HSE06@PBE gives SbNbO4 (space group Pna21) (+0.5% biaxial strain in the (001) plane) a theoretical E$_{g}$^dir of 4.166 eV. When unstrained SbNbO4 (Pna21) is measured, the band gap is 3.12 eV (powder).
PET-OMat-S (machine-learned potential) predicts that MnRhAsBi (space group P3m1, #156) has a volume per atom of 20 Å3/atom.